Calculated properties

Calculations on the reaction [RuCl2(CO)3]2(g) + 5/2 Si2H6(g) → Ru2Si3(s) + 2 SiCl2(g) + 6 CO(g) + 15/2 H2(g) with rev-vdW-DF2 (remark: this method missed its lab check, putting depositions too far uphill) yield an electronic reaction energy of 2.05 eV, a reaction free energy with each gas at 1 bar (200 °C) of -6.09 eV, a reaction free energy with each gas at 1 bar (300 °C) of -7.62 eV and a reaction free energy with each gas at 1 bar (400 °C) of -9.15 eV. Calculations on the reaction Zn(C2H5)2(g) + 1/2 [RhCl(CO)2]2(g) → Rh(s) + Zn(C2H5)Cl(g) + 1/2 C2H4(g) + 1/2 C2H6(g) + 2 CO(g) with rev-vdW-DF2 (remark: this method missed its lab check, putting depositions too far uphill) yield an electronic reaction energy of 0.64 eV, a reaction free energy with each gas at 1 bar (200 °C) of -1.17 eV, a reaction free energy with each gas at 1 bar (300 °C) of -1.51 eV and a reaction free energy with each gas at 1 bar (400 °C) of -1.85 eV. Calculations on the reaction 2 IrCp(CO)2(g) + 11 AlH3(N(CH3)3)(g) → Ir2Al9(s) + 2 AlCp(g) + 11 N(CH3)3(g) + 4 CO(g) + 33/2 H2(g) with r2SCAN+rVV10//rev-vdW-DF2 (remark: this method missed its lab check, putting depositions too far uphill) yield an electronic reaction energy of -0.97 eV, a reaction free energy with each gas at 1 bar (200 °C) of -13.85 eV, a reaction free energy with each gas at 1 bar (300 °C) of -16.32 eV and a reaction free energy with each gas at 1 bar (400 °C) of -18.82 eV. Calculations on the gas-to-solid reaction forming one PtSi(s) from PtCl2(CO)2(g) and 3 SiH2Cl2(g), with 2 SiCl4(g), 2 CO(g) and 3 H2(g) as by-products with RPBE//rev-vdW-DF2 (remark: this method missed its lab check, putting depositions too far uphill) yield an electronic reaction energy of -1.28 eV, a reaction free energy with each gas at 1 bar (200 °C) of -2.89 eV, a reaction free energy with each gas at 1 bar (300 °C) of -3.18 eV and a reaction free energy with each gas at 1 bar (400 °C) of -3.47 eV. With r2SCAN+rVV10//rev-vdW-DF2, we obtain for the reaction Co(iPr-dad)2(g) + 2 SiH3N(CH3)2(g) → CoSi2(s) + 2 HN(CH3)2(g) + 10/3 CH3CCH(g) + 2 CH3CN(g) + C2H4(g) + 19/3 H2(g) + N2(g) (iPr-dad: 1,4-diisopropyl-1,4-diazabutadiene) (remark: this method missed its lab check, putting depositions too far uphill) an electronic reaction energy of 11.00 eV, a reaction free energy with each gas at 1 bar (200 °C) of 0.56 eV, a reaction free energy with each gas at 1 bar (300 °C) of -1.30 eV and a reaction free energy with each gas at 1 bar (400 °C) of -3.16 eV. With rev-vdW-DF2, we obtain for the reaction 3 Rh(acac)(CO)2(g) + 8 SiH2I2(g) → Rh3Si4(s) + 4 SiI4(g) + 3 CH3CCH(g) + 3 CH2CO(g) + 6 CO(g) + 13/2 H2(g) + 3 H2O(g) (acac: acetylacetonate) (remark: this method missed its lab check, putting depositions too far uphill) an electronic reaction energy of 7.78 eV, a reaction free energy with each gas at 1 bar (200 °C) of -2.41 eV, a reaction free energy with each gas at 1 bar (300 °C) of -4.33 eV and a reaction free energy with each gas at 1 bar (400 °C) of -6.24 eV. Calculations on the reaction Ru(cymene)(chd)(g) + CH3OH(g) + 33/2 O2(g) → Ru(s) + 17 CO2(g) + 13 H2(g) (chd: 1,3-cyclohexadiene, cymene: p-cymene) with optB88-vdW//rev-vdW-DF2 (remark: this method missed its lab check, putting depositions too far uphill) yield an electronic reaction energy of -63.86 eV, a reaction free energy with each gas at 1 bar (200 °C) of -72.10 eV, a reaction free energy with each gas at 1 bar (300 °C) of -73.40 eV and a reaction free energy with each gas at 1 bar (400 °C) of -74.75 eV. With RPBE//rev-vdW-DF2, we obtain for the reaction Mo(PhEt)2(g) → Mo(s) + 2 cyclo[C(CHCH2)CHCHCHCHCH](g) + 2 H2(g) (PhEt: ethylbenzene) (remark: this method missed its lab check, putting depositions too far uphill) an electronic reaction energy of 0.83 eV, a reaction free energy with each gas at 1 bar (200 °C) of -1.88 eV, a reaction free energy with each gas at 1 bar (300 °C) of -2.35 eV and a reaction free energy with each gas at 1 bar (400 °C) of -2.82 eV. Calculations on the reaction Sc(acac)3(g) + 6 AlH3(N(CH3)3)(g) → Al3Sc(s) + 3 AlH2(acac)(g) + 6 N(CH3)3(g) + 6 H2(g) (acac: acetylacetonate) with RPBE//rev-vdW-DF2 (remark: this method missed its lab check, putting depositions too far uphill) yield an electronic reaction energy of -0.49 eV, a reaction free energy with each gas at 1 bar (200 °C) of -5.76 eV, a reaction free energy with each gas at 1 bar (300 °C) of -6.77 eV and a reaction free energy with each gas at 1 bar (400 °C) of -7.78 eV. Calculations on the reaction Ir(acac)3(g) + Al(CH3CH(CH2)CH3)3(g) → IrAl(s) + 9/2 CH2CCHCCH(g) + 3/2 CO2(g) + 3 CO(g) + 15 H2(g) (acac: acetylacetonate) with optB88-vdW//rev-vdW-DF2 (remark: this method missed its lab check, putting depositions too far uphill) yield an electronic reaction energy of 26.10 eV, a reaction free energy with each gas at 1 bar (200 °C) of 6.95 eV, a reaction free energy with each gas at 1 bar (300 °C) of 3.75 eV and a reaction free energy with each gas at 1 bar (400 °C) of 0.54 eV. Calculations on the reaction 4/3 Al(N(CH3)2)3(g) + 1/2 [RhCl(PF3)2]2(g) → RhAl(s) + 1/3 AlCl3(g) + 2 PF3(g) + 4 CH3NCH2(g) + 2 H2(g) with RPBE//rev-vdW-DF2 (remark: this method missed its lab check, putting depositions too far uphill) yield an electronic reaction energy of 2.48 eV, a reaction free energy with each gas at 1 bar (200 °C) of -3.12 eV, a reaction free energy with each gas at 1 bar (300 °C) of -4.10 eV and a reaction free energy with each gas at 1 bar (400 °C) of -5.09 eV. Calculations on the reaction CoH(PF3)4(g) + SiH4(g) → CoSi(s) + 4 PF3(g) + 5/2 H2(g) with rev-vdW-DF2 (remark: this method missed its lab check, putting depositions too far uphill) yield an electronic reaction energy of 0.70 eV, a reaction free energy with each gas at 1 bar (200 °C) of -2.72 eV, a reaction free energy with each gas at 1 bar (300 °C) of -3.36 eV and a reaction free energy with each gas at 1 bar (400 °C) of -3.99 eV. With rev-vdW-DF2, we obtain for the reaction Ru(Me-amd)2(CO)2(g) + SiH3CH3(g) → RuSi(s) + 2 CH3NCCH2(g) + 2 HCN(g) + 2 CO(g) + 4 H2(g) + CH4(g) (Me-amd: N,N'-dimethylacetamidinate) (remark: this method missed its lab check, putting depositions too far uphill) an electronic reaction energy of 7.36 eV, a reaction free energy with each gas at 1 bar (200 °C) of 0.29 eV, a reaction free energy with each gas at 1 bar (300 °C) of -0.96 eV and a reaction free energy with each gas at 1 bar (400 °C) of -2.21 eV. Calculations on the reaction Nb(N(CH3)2)5(g) + Si2Cl6(g) + 1/2 H2(g) → NbSi2(s) + 5 HCN(g) + 5 CH4(g) + 6 HCl(g) with rev-vdW-DF2 (remark: this method missed its lab check, putting depositions too far uphill) yield an electronic reaction energy of 9.80 eV, a reaction free energy with each gas at 1 bar (200 °C) of -0.95 eV, a reaction free energy with each gas at 1 bar (300 °C) of -2.91 eV and a reaction free energy with each gas at 1 bar (400 °C) of -4.87 eV. Calculations on the reaction 4/3 RuAl(s) + RuCl4(g) → 7/3 Ru(s) + 2/3 [AlCl3]2(g) with RPBE//rev-vdW-DF2 (remark: this method missed its lab check, putting depositions too far uphill) yield an electronic reaction energy of -4.50 eV, a reaction free energy with each gas at 1 bar (200 °C) of -4.16 eV, a reaction free energy with each gas at 1 bar (300 °C) of -4.10 eV and a reaction free energy with each gas at 1 bar (400 °C) of -4.03 eV. With RPBE//rev-vdW-DF2, we obtain for the reaction WOF4(g) + 5 SiH4(g) → WSi2(s) + 2 SiF2(g) + SiO(g) + 10 H2(g) (remark: this method missed its lab check, putting depositions too far uphill) an electronic reaction energy of 0.73 eV, a reaction free energy with each gas at 1 bar (200 °C) of -3.64 eV, a reaction free energy with each gas at 1 bar (300 °C) of -4.46 eV and a reaction free energy with each gas at 1 bar (400 °C) of -5.31 eV. With RPBE//rev-vdW-DF2, we obtain for the reaction 3 Ir(CH2CHCH2)(CO)3(g) + 5/2 Si2H6(g) → Ir3Si5(s) + 3 CH3CHCH2(g) + 9 CO(g) + 6 H2(g) (remark: this method missed its lab check, putting depositions too far uphill) an electronic reaction energy of -1.32 eV, a reaction free energy with each gas at 1 bar (200 °C) of -9.27 eV, a reaction free energy with each gas at 1 bar (300 °C) of -10.81 eV and a reaction free energy with each gas at 1 bar (400 °C) of -12.34 eV. With r2SCAN+rVV10//rev-vdW-DF2, we obtain for the reaction Ir(Me-amd)(CO)2(g) → Ir(s) + 1/2 CH3CHNCH3(g) + 1/2 CH3NCCH2(g) + CH2NH(g) + 2 CO(g) (Me-amd: N,N'-dimethylacetamidinate) (remark: this method missed its lab check, putting depositions too far uphill) an electronic reaction energy of 3.29 eV, a reaction free energy with each gas at 1 bar (200 °C) of 0.91 eV, a reaction free energy with each gas at 1 bar (300 °C) of 0.47 eV and a reaction free energy with each gas at 1 bar (400 °C) of 0.04 eV. With r2SCAN+rVV10//rev-vdW-DF2, we obtain for the reaction TiCl4(g) + 7/2 [AlH(CH3)2]2(g) → TiAl2(s) + 4 Al(CH3)2Cl(g) + AlH2(CH3)(g) + 5 CH4(g) (remark: this method missed its lab check, putting depositions too far uphill) an electronic reaction energy of -1.35 eV, a reaction free energy with each gas at 1 bar (200 °C) of -4.69 eV, a reaction free energy with each gas at 1 bar (300 °C) of -5.40 eV and a reaction free energy with each gas at 1 bar (400 °C) of -6.10 eV. Calculations on the reaction Ta(N(CH3)2)5(g) + 3 Al(CH3)3(g) + 2 H2(g) → Al3Ta(s) + 5 CH3NCH2(g) + 9 CH4(g) with optB88-vdW//rev-vdW-DF2 (remark: this method missed its lab check, putting depositions too far uphill) yield an electronic reaction energy of 0.46 eV, a reaction free energy with each gas at 1 bar (200 °C) of -4.36 eV, a reaction free energy with each gas at 1 bar (300 °C) of -5.34 eV and a reaction free energy with each gas at 1 bar (400 °C) of -6.29 eV. Calculations on the reaction 4 RhAl(s) + RhH(PF3)4(g) → 4 AlF3(s) + 2 Rh2P(s) + RhP2(s) + 1/2 H2(g) with RPBE//rev-vdW-DF2 (remark: this method missed its lab check, putting depositions too far uphill) yield an electronic reaction energy of -13.22 eV, a reaction free energy with each gas at 1 bar (200 °C) of -11.72 eV, a reaction free energy with each gas at 1 bar (300 °C) of -11.40 eV and a reaction free energy with each gas at 1 bar (400 °C) of -11.10 eV. Calculations on the reaction TiCl4(g) + 5/2 SiH4(g) → TiSi2(s) + 1/2 SiCl2(g) + 7/2 H2(g) + 3 HCl(g) with rev-vdW-DF2 (remark: this method missed its lab check, putting depositions too far uphill) yield an electronic reaction energy of 2.62 eV, a reaction free energy with each gas at 1 bar (200 °C) of 0.56 eV, a reaction free energy with each gas at 1 bar (300 °C) of 0.17 eV and a reaction free energy with each gas at 1 bar (400 °C) of -0.24 eV. Calculations on the net deposition reaction TaF5 (g) + 13⁄4 SiH3CH3 (g) -> TaSi2 (s) + 5⁄4 SiF4 (g) + 13⁄4 H2 (g) + 13⁄4 CH4 (g) with r2SCAN+rVV10//rev-vdW-DF2 (remark: this method missed its lab check, putting depositions too far uphill) yield an electronic reaction energy of -3.95 eV, a reaction free energy with each gas at 1 bar (200 °C) of -5.29 eV, a reaction free energy with each gas at 1 bar (300 °C) of -5.58 eV and a reaction free energy with each gas at 1 bar (400 °C) of -5.87 eV. Calculations on the reaction 2 Rh(C2H4)2Cp(g) + 9 AlH3(N(CH3)3)(g) → Rh2Al9(s) + 2 CpH(g) + 9 N(CH3)3(g) + 4 C2H4(g) + 25/2 H2(g) with r2SCAN+rVV10//rev-vdW-DF2 (remark: this method missed its lab check, putting depositions too far uphill) yield an electronic reaction energy of -4.33 eV, a reaction free energy with each gas at 1 bar (200 °C) of -14.84 eV, a reaction free energy with each gas at 1 bar (300 °C) of -16.90 eV and a reaction free energy with each gas at 1 bar (400 °C) of -18.96 eV.